At the ωB97M-V/SMD//B3LYP-D4 level, hydrolytic Si–N scission by the acid H₃O⁺(aq) in a Si(NH₂)₃-NHSi(NH₂)₃ cluster representing silicon nitride (explicit solvation by 3 further H2O, 1 mol dm⁻³ etchant, by an associative mechanism) (remark: this method missed its lab check; probably overstates the barrier, as another protonated group would leave first; another path, with a much lower barrier, may be taken instead; ωB97M-V's Si-N barriers are far below those from measured etch rates) shows a gas-phase electronic term ΔE‡_gas of the Gibbs energy of activation at 25 °C of 81.4 kJ/mol, a continuum solvation correction ΔΔG_solv to the free-energy barrier at 25 °C of -10.3 kJ/mol, a zero-point correction to the Gibbs free energy barrier at 25 °C of -9.5 kJ/mol, a thermal enthalpy contribution to ΔG‡ at 25 °C of 1.2 kJ/mol and a −TΔS‡ at 25 °C of -2.9 kJ/mol. At the ωB97M-V/SMD//B3LYP-D4 level, the aqueous Si(OH)₃-N(CH₃)₂ + HF + H₃O⁺ reaction (Si–N cleavage, SiCN cluster model) (associative reaction path, 1 M etchant as a preformed complex, 3 added explicit waters) (remark: this method missed its lab check; ωB97M-V's Si-N barriers are far below those from measured etch rates) shows a gas-phase electronic term ΔE‡_gas of the Gibbs energy of activation at 25 °C of 79.2 kJ/mol, a continuum solvation correction ΔΔG_solv to the free-energy barrier at 25 °C of -39.6 kJ/mol, a zero-point correction to the Gibbs free energy barrier at 25 °C of -6.6 kJ/mol, a thermal enthalpy contribution to ΔG‡ at 25 °C of -0.2 kJ/mol and a −TΔS‡ at 25 °C of -0.3 kJ/mol. At the ωB97M-V/SMD//B3LYP-D4 level, the aqueous cleavage of the Si-N bond of SiCl(OH)2-NHSiH3 (a cluster model of nitride with leftover Cl) by OH⁻ (3 further explicit waters, etchant at 1 mol/L, associative path) (remark: this method missed its lab check; a lower path may exist; ωB97M-V's Si-N barriers are far below those from measured etch rates) shows a gas-phase electronic term ΔE‡_gas of the Gibbs energy of activation at 25 °C of 33.9 kJ/mol, a continuum solvation correction ΔΔG_solv to the free-energy barrier at 25 °C of 44.1 kJ/mol, a zero-point correction to the Gibbs free energy barrier at 25 °C of -6.8 kJ/mol, a thermal enthalpy contribution to ΔG‡ at 25 °C of -5.8 kJ/mol and a −TΔS‡ at 25 °C of 11.0 kJ/mol. According to ωB97M-V/SMD//B3LYP-D4, the aqueous cleavage of the Si-O bond of Si(CH(CH3)2)(OH)2-OSiH3 (a cluster model of a low-k film or a silane's monolayer) by acid hydrolysis with H3O⁺ (explicit solvation by 3 further H2O, 1 mol dm⁻³ etchant, by an associative mechanism) (remark: this method missed its lab check; probably too high, as the hydronium must stay beside the bond) has a gas-phase electronic term ΔE‡_gas of the Gibbs energy of activation at 25 °C of -7.7 kJ/mol, a continuum solvation correction ΔΔG_solv to the free-energy barrier at 25 °C of 26.4 kJ/mol, a zero-point correction to the Gibbs free energy barrier at 25 °C of 15.0 kJ/mol, a thermal enthalpy contribution to ΔG‡ at 25 °C of -4.7 kJ/mol and a −TΔS‡ at 25 °C of 65.6 kJ/mol. According to ωB97M-V/SMD//B3LYP-D4, Hf-O bond breaking by acid hydrolysis (H₃O⁺, aqueous) in the Hf(OH)₃-OHf(OH)₃ cluster model of HfO₂ (1 further explicit water, etchant at 1 mol/L, hydrolysis) (remark: this method missed its lab check; the metal has fewer neighbors than in many solids, so may react far more easily than its film; the metal may hold too few waters; with so few waters the separated reactants lie too high, so the etchant seems too reactive; ωB97M-V's barriers on metals are below measured ones; forms with a further bridge, which can be much lower, were left out) has a gas-phase electronic term ΔE‡_gas of the Gibbs energy of activation at 25 °C of 60.0 kJ/mol, a continuum solvation correction ΔΔG_solv to the free-energy barrier at 25 °C of 2.2 kJ/mol, a zero-point correction to the Gibbs free energy barrier at 25 °C of -4.3 kJ/mol, a thermal enthalpy contribution to ΔG‡ at 25 °C of -3.2 kJ/mol and a −TΔS‡ at 25 °C of 6.0 kJ/mol. According to ωB97M-V/SMD//B3LYP-D4, the aqueous cleavage of the Ge-O bond of GeCl2(OH)-OGeH3 (a cluster model of GeO2) by HCl (3 further explicit waters, etchant at 1 mol/L, its parts already together, associative path) (remark: this method missed its lab check) has a gas-phase electronic term ΔE‡_gas of the Gibbs energy of activation at 25 °C of -93.8 kJ/mol, a continuum solvation correction ΔΔG_solv to the free-energy barrier at 25 °C of 75.3 kJ/mol, a zero-point correction to the Gibbs free energy barrier at 25 °C of 6.3 kJ/mol, a thermal enthalpy contribution to ΔG‡ at 25 °C of 3.8 kJ/mol and a −TΔS‡ at 25 °C of 46.7 kJ/mol. According to ωB97M-V/SMD//B3LYP-D4, the aqueous cleavage of the Si-N bond of Si(NHSiH3)2(NH2)-NH2 (a cluster model of silicon nitride) by H3PO4 (3 further explicit waters, etchant at 1 mol/L, associative path) (remark: this method missed its lab check; ωB97M-V's Si-N barriers are far below those from measured etch rates) has a gas-phase electronic term ΔE‡_gas of the Gibbs energy of activation at 25 °C of 36.9 kJ/mol, a continuum solvation correction ΔΔG_solv to the free-energy barrier at 25 °C of -24.4 kJ/mol, a zero-point correction to the Gibbs free energy barrier at 25 °C of 2.6 kJ/mol, a thermal enthalpy contribution to ΔG‡ at 25 °C of -2.4 kJ/mol and a −TΔS‡ at 25 °C of 5.5 kJ/mol. According to ωB97M-V/SMD//B3LYP-D4, the aqueous cleavage of the Si-O bond of Si(OH)3-OSiH3 (a cluster model of SiO2) by water (helped by acetic acid) (explicit solvation by 3 further H2O, 1 mol dm⁻³ etchant, by an associative mechanism) (remark: this method missed its lab check) has a gas-phase electronic term ΔE‡_gas of the Gibbs energy of activation at 25 °C of 12.1 kJ/mol, a continuum solvation correction ΔΔG_solv to the free-energy barrier at 25 °C of -2.4 kJ/mol, a zero-point correction to the Gibbs free energy barrier at 25 °C of 5.7 kJ/mol, a thermal enthalpy contribution to ΔG‡ at 25 °C of -7.2 kJ/mol and a −TΔS‡ at 25 °C of 70.1 kJ/mol. At the ωB97M-V/SMD//B3LYP-D4 level, the aqueous GeH₂(OH)-SGeH₃ + HF reaction (Ge–S cleavage, GeS₂ cluster model) (explicit solvation by 3 further H2O, 1 mol dm⁻³ etchant, by an associative mechanism) (remark: this method missed its lab check) shows a gas-phase electronic term ΔE‡_gas of the Gibbs energy of activation at 25 °C of 39.0 kJ/mol, a continuum solvation correction ΔΔG_solv to the free-energy barrier at 25 °C of -12.3 kJ/mol, a zero-point correction to the Gibbs free energy barrier at 25 °C of -3.7 kJ/mol, a thermal enthalpy contribution to ΔG‡ at 25 °C of 1.6 kJ/mol and a −TΔS‡ at 25 °C of 47.4 kJ/mol. At the ωB97M-V/SMD//B3LYP-D4 level, aqueous Si-O scission with F⁻ as the etching species (Si(OH)F₂-OSiH₃ cluster for SiO₂) (explicit solvation by 2 further H2O, 1 mol dm⁻³ etchant, by an associative mechanism) (remark: this method missed its lab check) shows a gas-phase electronic term ΔE‡_gas of the Gibbs energy of activation at 25 °C of 121.3 kJ/mol, a continuum solvation correction ΔΔG_solv to the free-energy barrier at 25 °C of -45.6 kJ/mol, a zero-point correction to the Gibbs free energy barrier at 25 °C of -11.1 kJ/mol, a thermal enthalpy contribution to ΔG‡ at 25 °C of -6.5 kJ/mol and a −TΔS‡ at 25 °C of 16.0 kJ/mol. At the ωB97M-V/SMD//B3LYP-D4 level, the aqueous oxidation of the Si-Si bond of Si(OH)2F-SiH3 (a cluster model of silicon) by HO2⁻ (3 further explicit waters, etchant at 1 mol/L, multistep oxidation) (remark: this method missed its lab check) shows a gas-phase electronic term ΔE‡_gas of the Gibbs energy of activation at 25 °C of 38.7 kJ/mol, a continuum solvation correction ΔΔG_solv to the free-energy barrier at 25 °C of 1.5 kJ/mol, a zero-point correction to the Gibbs free energy barrier at 25 °C of -4.0 kJ/mol, a thermal enthalpy contribution to ΔG‡ at 25 °C of -0.4 kJ/mol and a −TΔS‡ at 25 °C of 1.5 kJ/mol. At the ωB97M-V/SMD//B3LYP-D4 level, Si-O bond breaking by acid hydrolysis (H₃O⁺, aqueous) in the Si(OH)₃-OSi(OH)₃ cluster model of SiO₂ (explicit solvation by 3 further H2O, 1 mol dm⁻³ etchant, by an associative mechanism) (remark: this method missed its lab check; probably too high, as the hydronium must stay beside the bond) shows a gas-phase electronic term ΔE‡_gas of the Gibbs energy of activation at 25 °C of -48.9 kJ/mol, a continuum solvation correction ΔΔG_solv to the free-energy barrier at 25 °C of 65.2 kJ/mol, a zero-point correction to the Gibbs free energy barrier at 25 °C of 9.9 kJ/mol, a thermal enthalpy contribution to ΔG‡ at 25 °C of -5.1 kJ/mol and a −TΔS‡ at 25 °C of 65.6 kJ/mol. At the ωB97M-V/SMD//B3LYP-D4 level, Si–O hydrolysis of SiGe oxide by liquid water (cluster model: Si(OH)₃-OGe(OH)₃) (+3 explicit H2O, pure H2O, associative) (remark: this method missed its lab check) shows a gas-phase electronic term ΔE‡_gas of the Gibbs energy of activation at 25 °C of -9.2 kJ/mol, a continuum solvation correction ΔΔG_solv to the free-energy barrier at 25 °C of 22.8 kJ/mol, a zero-point correction to the Gibbs free energy barrier at 25 °C of 8.6 kJ/mol, a thermal enthalpy contribution to ΔG‡ at 25 °C of -9.3 kJ/mol and a −TΔS‡ at 25 °C of 66.7 kJ/mol. According to ωB97M-V/SMD//B3LYP-D4, the aqueous cleavage of the Si-N bond of Si(OH)3-NHBH2 (a cluster model of SiBN) by OH⁻ (3 further explicit waters, etchant at 1 mol/L, associative path) (remark: this method missed its lab check; ωB97M-V's Si-N barriers are far below those from measured etch rates) has a gas-phase electronic term ΔE‡_gas of the Gibbs energy of activation at 25 °C of 28.1 kJ/mol, a continuum solvation correction ΔΔG_solv to the free-energy barrier at 25 °C of 37.6 kJ/mol, a zero-point correction to the Gibbs free energy barrier at 25 °C of 0.0 kJ/mol, a thermal enthalpy contribution to ΔG‡ at 25 °C of -2.6 kJ/mol and a −TΔS‡ at 25 °C of 5.7 kJ/mol. At the ωB97M-V/SMD//B3LYP-D4 level, the acidic hydrolysis of SiF₃-OGe(OH)₃ (model cluster for the oxide of SiGe) at its Si–O bond using H₃O⁺ in aqueous medium (explicit solvation by 3 further H2O, 1 mol dm⁻³ etchant, by an associative mechanism) (remark: this method missed its lab check; probably too high, as the hydronium must stay beside the bond) shows a gas-phase electronic term ΔE‡_gas of the Gibbs energy of activation at 25 °C of 35.0 kJ/mol, a continuum solvation correction ΔΔG_solv to the free-energy barrier at 25 °C of -59.0 kJ/mol, a zero-point correction to the Gibbs free energy barrier at 25 °C of 16.2 kJ/mol, a thermal enthalpy contribution to ΔG‡ at 25 °C of -7.9 kJ/mol and a −TΔS‡ at 25 °C of 73.6 kJ/mol. At the ωB97M-V/SMD//B3LYP-D4 level, the aqueous cleavage of the Si-N bond of Si(OH)3-NHCH3 (a cluster model of SiCN) by HF2⁻ (3 further explicit waters, etchant at 1 mol/L, associative path) (remark: this method missed its lab check; ωB97M-V's Si-N barriers are far below those from measured etch rates) shows a gas-phase electronic term ΔE‡_gas of the Gibbs energy of activation at 25 °C of 81.7 kJ/mol, a continuum solvation correction ΔΔG_solv to the free-energy barrier at 25 °C of -69.6 kJ/mol, a zero-point correction to the Gibbs free energy barrier at 25 °C of 5.8 kJ/mol, a thermal enthalpy contribution to ΔG‡ at 25 °C of -3.1 kJ/mol and a −TΔS‡ at 25 °C of 7.2 kJ/mol.